Compound; Symmetry; System; Functional; Remark; Result
Sn2GeSiO8; Imm2; (001) in-plane biaxial strain of -3.6%, no out-of-plane cell relaxation; PBE; -; "hole mass (harmonic mean over directions) 1.316 m_e; mean in-plane stress, positive in tension -16.82 GPa"
barium strontium hafnium oxide BaSrHf2O6; P4/mmm; biaxial ε∥ = +1.6%, (110) plane; RPBE; doubtful; hole mass (harmonic mean over directions) 1.394 m_e
zinc tin oxide ZnSnO2; P4mm; -; PBE; -; hole mass (harmonic mean over directions) 0.896 m_e
KScZr2O6; Pmm2; -; r²SCAN; doubtful; hole mass (harmonic mean over directions) 1.945 m_e